Simulation summary

According to PET-OMat-S (machine-learned potential), TiMoN2 (P6_3/mmc) has a C44 of 214.9 GPa, a ν_VRH of 0.226, a vL (polycrystal) of 8.924 km/s, a speed of sound (shear waves, polycrystal) of 5.310 km/s and a Debye temperature from elastic constants of 816.5 K.
At the PBE level, rock-salt ScS (Fm-3m) shows a DOS within ~0.2 eV of EF of 0.514 states/eV per atom and an average electron speed at the Fermi level of 7.451 10⁵ m/s.
At the CHGNet 0.3.0 (machine-learned potential) level, SnCoPF (P4/mmm) shows a C11 of 43.21 GPa, a C12 of 31.76 GPa, a C13 of 43.40 GPa, a C33 of 176.1 GPa and a C44 of -0.59 GPa.
According to PW91, PtTe (R-3m) (+2% biaxial strain in the (0001) plane) has a DOS within ~0.2 eV of EF of 0.486 states/eV per atom and an average electron speed at the Fermi level of 8.125 10⁵ m/s.
At the PET-OMat-S (machine-learned potential) level, Ni2Cu2In3Sn (Pmm2) shows a wavenumber of the lowest-lying optical phonon at the Brillouin zone centre (negative if imaginary) of 44.17 cm-1.
According to PBE+D3(BJ), NbWS2Se2 (P3m1) has a heat of formation of -0.86 eV/atom.
According to WC, MnS (P6_3/mmc) (remark: not the ground state) has a total magnetic moment per atom of 2.08 μB per atom.
According to PBE, NaCuH2S2 (Pccm) (+0.5% biaxial strain in the (010) plane) has an atomic volume of 17.2 Å³/atom.
According to r²SCAN, TaTiRu2Co2 (Imm2) (-4.5% biaxial strain parallel to (010)) has a calculated E_gap of 0.00 eV.
According to r²SCAN, InFe2GaO5 (C2/c) has a total magnetic moment per atom of 0.90 μB per atom.
According to PBE, cubic PdSe2 (biaxially strained by -1.5% in the (111) plane, cell otherwise fixed) has a calculated E_gap of 0.00 eV. When unstrained PdSe2 (distorted pyrite-type orthorhombic, Pbca) is measured, the band gap is 0.4 eV.
According to PBE+D3(BJ)-ATM, ZrPtS4 (P2/m) (biaxially strained by +1.6% in the (100) plane, cell otherwise fixed) has an energy relative to the unstrained structure of 4.779 meV atom⁻¹ and a ⟨σ∥⟩ (tension positive) of 2.321 GPa.
According to PBE, NbRu3O8 (Cmmm) (at 2 GPa) has a DOS within ~0.4 eV of EF of 0.530 states/eV per atom.
According to PBE, CdSiN2 (R3m) has an atomic volume of 12.5 Å³/atom.
According to PBEsol, Sc3GaO6 (R3) (external pressure of 5 GPa) has an a of 5.230 angstrom, a unit cell dimension c of 14.47 angstrom, a volumetric mass density of 4.368 g/cm³, an average nearest-neighbor distance ⟨dNN⟩ of 1.974 angstrom, a smallest first-neighbour distance of oxygen of 1.903 angstrom and a longest O bond length in the first coordination shell of 2.245 angstrom.
At the HSE06 level, a 2D sheet of HfWTe2Se2 (remark: doubtful: this k-mesh is coarse for a metal) shows a work function Φ of 4.99 eV.